DFT results

rev-vdW-DF2 run on α-cristobalite SiO2(101) surface with 4.9 single silanol groups per nm², band of the Si-O stretch of O bonded to Hf and Si (mixed with the Hf-O stretch of O bonded to Hf and Si; one mode per cell) at the reacting site before the step O-Hf(OMe)3* + H2S → O-Hf(OMe)2(SH)* + MeOH (earlier: Hf(OMe)4 monomer binds at O-H and loses OMe as MeOH), 1.6 nm² cell (remark: not checked against measurements) finished: I_IR per cell (E ⊥ surface) = 450 km/mol